{"compound": "Pb4S2SeTe", "space_group": "P3m1", "method": "PBEsol", "calculated energy band gap [eV]": 0.83}
{"compound": "CoRuAl₂", "space_group": "P4/mmm", "system": "uniaxial strain ε = -3% along [001]", "method": "r²SCAN", "mean density of states in a window of roughly ±0.2 eV centred on EF [states/eV per atom]": 0.520, "mean Fermi speed [10⁵ m/s]": 4.172}